- Ni3PdCd8 (space group Pm-3m, No. 221), in the unit cell of Ni3PdIn8: DFT-r2SCAN calculated band gap 0.00 eV
- zinc-blende MgSe (space group F-43m), +2.25% biaxial strain in the (111) plane: DD-r2SCANH calculated band gap 4.16 eV; vs experiment: unstrained MgSe (zinc blende, F-43m): band gap 4.05 eV (300 K)
- LiSrCuCl6 (space group P312, No. 149): DFT-HSE06 calculated band gap 1.60 eV
- Sr2NbSnO6 (space group I4/m, No. 87): DFT-r2SCAN calculated band gap 0.00 eV
- PbGeSeTe (space group R3m, No. 160): revPBE0 calculated band gap 1.35 eV
- Pb3CdTe4 (space group P4/mmm, No. 123): DFT (LDA) calculated band gap 0.00 eV
- BaZnSi (space group P6_3/mmc, No. 194): DFT-HSE06 calculated band gap 0.00 eV
- ZrTaSe2Te2 (space group P3m1, No. 156), in the unit cell of ZrPtSe2Te2: DFT-HSE06 calculated band gap 0.00 eV